Computed values

| compound | space group | theory | result |
|---|---|---|---|
| Co1 O3 V1 | Cmcm | HSE06 | min. optical phonon freq. at Γ (imag. as negative) 80.40 cm⁻¹ |
| Li7TaO6 | R3 | r²SCAN | min. optical phonon freq. at Γ (imag. as negative) 188.4 cm⁻¹; direction-averaged optical dielectric constant 3.236; static refractive index n(0) averaged over directions 1.799; optical birefringence (extraordinary minus ordinary) 0.039 |